Simulation summary

Q: What does GGA-PBEsol give for Zr substituting for Zn in stannite Cu2ZnSiTe4 (I-42m) (1 in 5)?
A: The substitution energy is 0.58 eV.

Task: estimate the HSE06 result for InMg2N (R-3m).
Answer: calculated band gap 0.00 eV

Task: estimate the r2SCAN+rVV10 result for Zn substituting for Cu (4-fold site) in Sr3Cu9Al2 (C2/m) (1 in 18).
Answer: substitution energy -0.29 eV

Q: What does HSE06 give for MgPdF6 (R-3)?
A: The calculated band gap is 4.17 eV.